Computed values

Rh2PbGe (Pmmn), (001)-oriented surface; RPBE; hydrogen adsorption energy calculated with the RPBE functional 0.02 eV; ΔE_ads(CH3) at the RPBE level 1.24 eV; ΔE_H* − ΔE_CH3* from RPBE -1.22 eV